First-principles data

HfZr2MoN4 (Cm); MACE-MPA-0 (machine-learned potential); B0: 264 GPa
Ni7Sn2Si2 (P3m1), 2 + 2 superlattice; r²SCAN+rVV10; DOS within ~0.4 eV of EF: 0.563 states/eV per atom
AgCu2In (P4/mmm); PBEsol; DOS within ~0.4 eV of EF: 0.288 states/eV per atom
NiPd (P4/mmm), 3 + 3 superlattice; PBEsol; net magnetization: 0.44 μ_B/atom
TiCuNiAl (P4mm); PET-OMat-S (machine-learned potential); cell volume per atom: 13.3 Å^3/atom
plumbous bromide (PbBr2), free-standing 2D crystal, two layers, parallel, Br over Br; optB88-vdW; IP: 7.14 eV
Sr2SeS (P4/mmm), 1 + 1 superlattice; PBE; harmonic average of the effective mass of holes over crystal directions: 0.472 m_e
La2ScAlO6 (P4/mmm), 1 + 1 superlattice; r2SCAN; density ρ: 6.126 g/cm^3; nearest-neighbor distance averaged over all atoms: 2.075 Å; a: 3.946 Å; c: 7.758 Å; mean separation ⟨d⟩ between aluminum and its 6 closest neighbors: 1.920 Å; mean separation ⟨d⟩ between scandium and its 6 closest neighbors: 2.004 Å
HfTiZr2N4 (P-6m2), 1 + 1 superlattice; PBE; density ρ: 8.448 g/cm^3; nearest-neighbor distance averaged over all atoms: 2.240 Å; a: 3.128 Å; c: 10.79 Å; mean separation ⟨d⟩ between hafnium and its 6 closest neighbors: 2.258 Å; mean separation ⟨d⟩ between titanium and its 6 closest neighbors: 2.203 Å
AlInGa2N2As2 (Pmm2), 1 + 1 superlattice; PBE+D3 (remark: doubtful: it includes the strain energy of another functional's geometry); formation energy per atom: -0.16 eV per atom
MnP-type platinum monogermanide; revPBE; DOS within ~0.4 eV of EF: 0.286 states/eV per atom
ordered Al0.5Ga0.5N (P-3m1), 4 + 4 superlattice; PBE; electron effective mass m*: 0.28 m_e